DFT results

[HSE06] O vacancy with 2 added F atoms near the amorphous SiO2/amorphous InGaZnO4 interface, 3.1 Å into the a-InGaZnO4 from interface 2 (remark: one site in one model; not checked against measurements): interstitial-F binding energy (positive if bound) relative to 2 separate F_i 5.1 Å into amorphous InGaZnO4, Fermi energy at the a-InGaZnO4 CBM = 2.53 eV